Computed values

r²SCAN run on trigonal Ni₂Al₃ [P-3m1, #164], Nb diffusing by the vacancy mechanism, Ni-site species + V_Ni pair, chemical-potential range cut off by elemental precipitation or spontaneous vacancies, stability against other compounds not imposed (remark: this method missed its lab check; may not be converged with the cell's size; an upper bound; diffusion in real samples may be far faster) finished: Q with thermal equilibrium vacancies (Ni-rich limit) = 3.02 eV, Q with thermal equilibrium vacancies (Al-rich limit) = 1.42 eV
optB86b-vdW on r2SCAN geometries run on cubic OsAl [Pm-3m, #221], Ca diffusing by the vacancy mechanism, Os-site species + V_Os pair, chemical-potential range cut off by elemental precipitation or spontaneous vacancies, stability against other compounds not imposed (remark: the same calculation in r2SCAN missed its lab check; an upper bound; diffusion in real samples may be far faster) finished: Q with thermal equilibrium vacancies (Os-rich limit) = 3.78 eV, Q with thermal equilibrium vacancies (Al-rich limit) = 3.04 eV
PBEsol on r2SCAN geometries run on hexagonal Ti₂AlC [P6₃/mmc, #194], K diffusing by the vacancy mechanism, substituting for Al, as a complex with a vacant Al site (remark: the same calculation in r2SCAN missed its lab check; a structure wasn't relaxed in its final electronic state; diffusion in real samples may be far faster) finished: activation energy for diffusion including the vacancy formation energy relative to bulk aluminum = 3.52 eV
optB86b-vdW on r2SCAN geometries run on hexagonal TiB₂ [P6/mmm, #191], Au diffusing by the vacancy mechanism, Ti-site species + V_Ti pair, chemical-potential range cut off by elemental precipitation or spontaneous vacancies, stability against other compounds not imposed (remark: the same calculation in r2SCAN missed its lab check; may not be converged with the cell's size; an upper bound; diffusion in real samples may be far faster) finished: Q with thermal equilibrium vacancies (Ti-rich limit) = 9.97 eV, Q with thermal equilibrium vacancies (B-rich limit) = 6.68 eV
optB86b-vdW on r2SCAN geometries run on Ru2Al3 [I4/mmm], Ca migration by the vacancy mechanism, on Ru's site, paired with a vacancy of Ru, rich limits set by the pure elements or spontaneous vacancies, ignoring other compounds (remark: the same calculation in r2SCAN missed its lab check; diffusion in real samples may be far faster) finished: Q with thermal equilibrium vacancies (Ru-rich limit) = 4.61 eV, Q with thermal equilibrium vacancies (Al-rich limit) = 2.94 eV
PBEsol on r2SCAN geometries run on cubic NiSi₂ [Fm-3m, #225], Cd diffusing by the vacancy mechanism, Si-site species + V_Si pair, chemical-potential range cut off by elemental precipitation or spontaneous vacancies, stability against other compounds not imposed (remark: the same calculation in r2SCAN missed its lab check; an upper bound; diffusion in real samples may be far faster) finished: Q with thermal equilibrium vacancies (Ni-rich limit) = 1.32 eV, Q with thermal equilibrium vacancies (Si-rich limit) = 2.00 eV
PBEsol on r2SCAN geometries run on cubic RuAl [Pm-3m, #221], Be diffusing by the vacancy mechanism, Ru-site species + V_Ru pair, chemical-potential range cut off by elemental precipitation or spontaneous vacancies, stability against other compounds not imposed (remark: the same calculation in r2SCAN missed its lab check; an upper bound; diffusion in real samples may be far faster) finished: Q with thermal equilibrium vacancies (Ru-rich limit) = 3.95 eV, Q with thermal equilibrium vacancies (Al-rich limit) = 2.69 eV
PBEsol on r2SCAN geometries run on hexagonal WC [P-6m2, #187], In diffusing by the vacancy mechanism, C-site species + V_C pair, chemical-potential range cut off by elemental precipitation or spontaneous vacancies, stability against other compounds not imposed (remark: the same calculation in r2SCAN missed its lab check; an upper bound; diffusion in real samples may be far faster) finished: Q with thermal equilibrium vacancies (W-rich limit) = 4.81 eV, Q with thermal equilibrium vacancies (C-rich limit) = 5.30 eV